Calculated properties

crystal & symmetry & case & theory & result \\
\hline
Cd4TeSSe2 & P3m1 & 1 + 1 superlattice & DFT (PBEsol) & highest zone-centre vibration of the computed cell 269.3 cm⁻¹ \\
Al4SbAsBi2 & No. 115 & superlattice period 1 + 1 & MACE-MPA-0 (machine-learned potential) & shear modulus (Hill average) 20.11 GPa; Young's modulus (Hill average) 53.28 GPa; elastic constant C11 77.98 GPa; elastic constant C12 28.77 GPa; elastic constant C13 42.21 GPa; elastic constant C33 73.85 GPa \\
AlGaIn2As2P2 & No. 25 & superlattice period 1 + 1 & DFT (PBE) & density 4.482 g/cm³; mean distance to the nearest neighbour 2.479 Å; lattice constant a 4.109 Å; lattice constant b 8.277 Å; lattice constant c 5.862 Å; mean distance from As to its 4 nearest neighbours 2.562 Å \\
Pb4C2SiGe & No. 6 & superlattice period 2 + 2 & WC & volume 25.1 Å³/atom \\